Computed values

V3B2 (P4/mbm)
functional: SevenNet-0 (machine-learned potential)
energy of formation: -0.74 eV per atom
experiment: formation enthalpy = -0.62965 eV/atom (298 K)

NbAl (Pnma)
functional: PET-OMAD-S (machine-learned potential)
highest zone-centre vibration of the computed cell: 346.0 cm⁻¹

Ta5Fe (P4/mmm), -1.2% (100) biaxial strain
functional: GGA-PBEsol
lowest optical phonon at the zone centre (negative if imaginary): 61.50 cm⁻¹

NiCuAg3 (Cm)
functional: PET-OMat-S (machine-learned potential)
bulk modulus: 107 GPa